Simulation summary

* ZrBr4 (P2/c): r2SCAN+rVV10 CBM effective mass 3.80 m_0
* orthorhombic Ag1 Br1 F3 Rb2 (Amm2, No. 38): DFT (r2SCAN) CBM effective mass 12.00 m_0
* triclinic C17H15N7O (P-1, No. 2): r2SCAN+rVV10 CBM effective mass 4.10 m_0
* tetragonal Br4 Fe1 Hg1 (P-42c, No. 112): r2SCAN+U+rVV10 CBM effective mass 0.36 m_0
* monoclinic K2 Mg2 S1 Se2 (C2/m, No. 12): r2SCAN+rVV10 CBM effective mass 0.29 m_0
* monoclinic Pt2 S6 Ti1 (C2/m, No. 12): r2SCAN+rVV10 CBM effective mass 0.69 m_0
* monoclinic Bi1 I1 Mn1 Se2 (C2/m, No. 12): r2SCAN+rVV10 CBM effective mass 0.41 m_0
* monoclinic As1 Eu1 Rb1 S3 (P21/c, No. 14): r2SCAN+rVV10 CBM effective mass 1.80 m_0
* triclinic Ca1 Nb1 O4 (P-1, No. 2): DFT (r2SCAN) CBM effective mass 2.80 m_0
* rhombohedral Fe1 In3 Na4 O8 (R-3m, No. 166): r2SCAN+U CBM effective mass 0.78 m_0
* orthorhombic Mg1 Nb2 O4 (Pbcm, No. 57): DFT (r2SCAN) CBM effective mass 1.10 m_0
* triclinic C15H10ClNO2 (P-1, No. 2): r2SCAN+rVV10 CBM effective mass 6.60 m_0
* orthorhombic Bi1 Ga1 Mn1 O5 (Pbam, No. 55): r2SCAN+U CBM effective mass 1.90 m_0
* hexagonal Ca1 Na6 O4 (P63mc, No. 186): DFT (r2SCAN) CBM effective mass 0.43 m_0
* monoclinic Ge1 Rb3 Se3 (C2/m, No. 12): r2SCAN+rVV10 CBM effective mass 0.67 m_0
* Fr2MnS2 (Ibam): r2SCAN+rVV10 CBM effective mass 0.30 m_0
* monoclinic C16H14BrNO2 (P21, No. 4): r2SCAN+rVV10 CBM effective mass 5.00 m_0
* rhombohedral Br1 H1 Se1 U1 (R3m, No. 160): r2SCAN+rVV10 CBM effective mass 2.60 m_0
* orthorhombic Ag1 Cs1 S2 Zn1 (Cmme, No. 67): r2SCAN+rVV10 CBM effective mass 0.49 m_0
* triclinic C21H12ClN3O (P-1, No. 2): r2SCAN+rVV10 CBM effective mass 24.00 m_0
* monoclinic As1 Cl4 Cs1 (P21, No. 4): r2SCAN+rVV10 CBM effective mass 0.68 m_0
* monoclinic Mn1 O6 Pr2 Zn1 (C2/m, No. 12): r2SCAN+U CBM effective mass 1.20 m_0
* cubic Fe1 Mn1 Nb1 Si1 (F-43m, No. 216): DFT (r2SCAN) CBM effective mass 0.30 m_0
* KGaZrCl6 (P42nm): r2SCAN+rVV10 CBM effective mass 8.20 m_0